crystal; case; functional; remark; result
amorphous organosilicate dielectric (SiCOH) with a CH₂ bridge fraction of 0.25 (model composition Si₃₂C₁₆O₄₈H₃₂); reaction Si-O + H2S → Si-SH + H-O of one molecule with one Si-O bond, initial state with the molecule adjacent, one site selected for a low TS, site geometry: d(Si–O) = 1.64 Å, ∠Si–O–Si = 135°, neighbors: 3 O + 1 C (attacked Si), 2 Si (leaving O); r2SCAN+rVV10; the glass is a bond-switching model; "q_Bader(attacked Si) 3.15 e; atoms-in-molecules (AIM) net charge of the leaving oxygen -1.64 e; net Bader charge on the reacting molecule's S 0.07 e; Bader charge q(H) of the transferred atom -0.03 e"
amorphous CaMgSi2O6; reaction Si-O + NH3 → Si-NH2 + H-O of one molecule with one Si-O bond, at one 1.7 Å bond picked for a low transition state, with the attacked Si bonded to 5 O, and the leaving O to 2 Si at an angle of 126° to the bond, at the transition state; r2SCAN+rVV10; "a learned potential made the glass; other bonds change too"; "q_Bader(attacked Si) 3.22 e; atoms-in-molecules (AIM) net charge of the leaving oxygen -1.58 e; net Bader charge on the reacting molecule's N -1.46 e; Bader charge q(H) of the transferred atom 0.55 e"
hydrogenated amorphous Si network (H₁₂Si₁₀₈) in which 10% of the atoms are H; reaction Si-H + H2S → Si-SH + H2 of one molecule with one Si-H bond, at one 1.49 Å bond picked as typical, with the attacked Si bonded to 1 H and 3 Si, and the leaving H to 1 Si, before the molecule comes; r2SCAN+rVV10; a learned potential made the glass; "q_Bader(attacked Si) 0.79 e; atoms-in-molecules (AIM) net charge of the leaving hydrogen -0.62 e"
amorphous Al2SiO5; reaction Si-O + HCl → Si-Cl + H-O of one molecule with one Si-O bond, at one 1.61 Å bond picked for a low product, with the attacked Si bonded to 4 O, and the leaving O to 1 Si and 1 Al at an angle of 113° to the bond, in the product; r2SCAN+rVV10; "a learned potential made the glass; other bonds change too; the molecule splits at another bond first"; "q_Bader(attacked Si) 3.17 e; atoms-in-molecules (AIM) net charge of the leaving oxygen -1.42 e; net Bader charge on the reacting molecule's Cl -0.76 e; Bader charge q(H) of the transferred atom 0.61 e"
amorphous SiOCN with 11% H (modelled as Si40O40N18C10H14); reaction Si-N + CH3OH → Si-OCH3 + H-N of one molecule with one Si-N bond, at one 1.78 Å bond picked as typical, with the attacked Si bonded to 1 O, 2 N and 1 C, and the leaving N to 3 Si at angles of 109° and 126° to the bond, in the product; r2SCAN+rVV10; "the glass is a bond-switching model; the attacked bond doesn't fully break"; "q_Bader(attacked Si) 3.08 e; atoms-in-molecules (AIM) net charge of the leaving nitrogen -2.04 e; net Bader charge on the reacting molecule's O -1.36 e; Bader charge q(H) of the transferred atom 0.48 e"
amorphous Hf₂Si₂O₅N₂ network; reaction Si-O + H2 → Si-H + H-O of one molecule with one Si-O bond, transition state for one representative 1.63 Å bond, attacked Si coordinated to 1 O and 3 N, leaving O coordinated to 2 Si at 132° to that bond; r2SCAN+rVV10; "a learned potential made the glass; the highest of 2 saddles; the attacked bond doesn't fully break; a higher saddle may lie on the way; the search may have missed a lower form"; "q_Bader(attacked Si) 3.06 e; atoms-in-molecules (AIM) net charge of the leaving oxygen -1.52 e; QTAIM charge of the molecule's attacking H atom -0.70 e; Bader charge q(H) of the transferred atom 0.65 e"
OSG network (SiCOH) of composition Si₂₂C₂₂O₃₃H₆₆ with as many CH3 groups as silicon atoms; reaction Si-O + H2S → Si-SH + H-O of one molecule with one Si-O bond, in the product state for one 1.63 Å bond selected for its low-energy transition state, attacked Si coordinated to 3 O and 1 C, leaving O to 2 Si at 132° to that bond; r2SCAN+rVV10; the glass is a bond-switching model; "q_Bader(attacked Si) 3.01 e; atoms-in-molecules (AIM) net charge of the leaving oxygen -1.48 e; net Bader charge on the reacting molecule's S -0.78 e; Bader charge q(H) of the transferred atom 0.67 e"
Si-rich a-SiN:H with 13 at.% H (Si₅₂N₅₆H₁₆ model); reaction Si-H + NH3 → Si-NH2 + H2 of one molecule with one Si-H bond, at one 1.49 Å bond picked for a low transition state, with the attacked Si bonded to 2 H and 2 N, and the leaving H to 1 Si, in the product; r2SCAN+rVV10; the glass is a bond-switching model; "q_Bader(attacked Si) 3.02 e; net Bader charge on the reacting molecule's N -1.67 e"
amorphous Si₄₀O₇₀ cell representing SiOₓ at x = 1.75; reaction Si-Si + HCl → Si-Cl + H-Si of one molecule with one Si-Si bond, at one 2.3 Å bond picked for a low product, with the attacked Si bonded to 3 O and 1 Si, and the leaving Si to 3 O and 1 Si at angles of 110°, 110° and 111° to the bond, with the molecule beside it, before it reacts; r2SCAN+rVV10; the glass is a bond-switching model; "q_Bader(attacked Si) 2.67 e; atoms-in-molecules (AIM) net charge of the leaving silicon 2.24 e; net Bader charge on the reacting molecule's Cl -0.33 e; Bader charge q(H) of the transferred atom 0.33 e"
amorphous Si₄O₅N₂ network; reaction Si-O + H2 → Si-H + H-O of one molecule with one Si-O bond, at one typical 1.65 Å bond, attacked Si bonded to 2 O and 2 N, leaving O bonded to 2 Si at 139° to the bond, before the molecule arrives; r2SCAN+rVV10; a learned potential made the glass; "q_Bader(attacked Si) 3.18 e; atoms-in-molecules (AIM) net charge of the leaving oxygen -1.64 e"
a-SiCN:H with 21 at.% H (modeled as Si₄₆N₃₂C₂₆H₂₈); reaction Si-H + HBr → Si-Br + H2 of one molecule with one Si-H bond, at one 1.49 Å bond picked for a low product, with the attacked Si bonded to 1 H, 2 N and 1 C, and the leaving H to 1 Si, before the molecule comes; r2SCAN+rVV10; the glass is a bond-switching model; "q_Bader(attacked Si) 2.87 e; atoms-in-molecules (AIM) net charge of the leaving hydrogen -0.67 e"
SiO₂ (amorphous, densified); reaction Si-O + NH3 → Si-NH2 + H-O of one molecule with one Si-O bond, before the reactant molecule is introduced, at a 1.61 Å bond chosen as representative, target Si bound to 4 O, leaving-group O shared by 2 Si with a bridging angle of 148°; r2SCAN+rVV10; the glass is a bond-switching model; "q_Bader(attacked Si) 3.28 e; atoms-in-molecules (AIM) net charge of the leaving oxygen -1.64 e"
a-SiC:H (42 at.% H, Si₄₀C₄₄H₆₀); reaction Si-C + H2S → Si-SH + H-C of one molecule with one Si-C bond, one 1.88 Å bond taken as typical, Si (attacked, 4 C neighbours) and C (leaving, 2 H and 2 Si neighbours at 107°, 108° and 111° to the bond), once reacted; r2SCAN+rVV10; the glass is a bond-switching model; "q_Bader(attacked Si) 2.67 e; atoms-in-molecules (AIM) net charge of the leaving carbon -0.72 e; net Bader charge on the reacting molecule's S -0.60 e; Bader charge q(H) of the transferred atom 0.00 e"
amorphous TiSi2O6; reaction Si-O + NH3 → Si-NH2 + H-O of one molecule with one Si-O bond, at one 1.61 Å bond picked as typical, with the attacked Si bonded to 4 O, and the leaving O to 2 Si at an angle of 134° to the bond, before the molecule comes; r2SCAN+rVV10; a learned potential made the glass; "q_Bader(attacked Si) 3.25 e; atoms-in-molecules (AIM) net charge of the leaving oxygen -1.62 e"
methyl-terminated OSG (SiCOH) with Me/Si ≈ 0.33 (Si₃₀C₁₀O₅₅H₃₀ cell); reaction Si-O + H2S → Si-SH + H-O of one molecule with one Si-O bond, post-reaction structure for one scissile bond (1.62 Å, chosen for a low TS), attacked Si center bound to 4 O, leaving-group O to 2 Si at 122° to the scissile bond; r2SCAN+rVV10; the glass is a bond-switching model; "q_Bader(attacked Si) 3.11 e; atoms-in-molecules (AIM) net charge of the leaving oxygen -1.45 e; net Bader charge on the reacting molecule's S -0.64 e; Bader charge q(H) of the transferred atom 0.64 e"
amorphous La2Si2O7; reaction Si-O + NH3 → Si-NH2 + H-O of one molecule with one Si-O bond, at one 1.71 Å bond picked as typical, with the attacked Si bonded to 4 O, and the leaving O to 2 Si and 1 La at angles of 88° and 127° to the bond, at the transition state; r2SCAN+rVV10; "a learned potential made the glass; other bonds change too; the highest of 2 saddles; a higher saddle may lie on the way"; "q_Bader(attacked Si) 3.16 e; atoms-in-molecules (AIM) net charge of the leaving oxygen -1.42 e; net Bader charge on the reacting molecule's N -1.63 e; Bader charge q(H) of the transferred atom 0.60 e"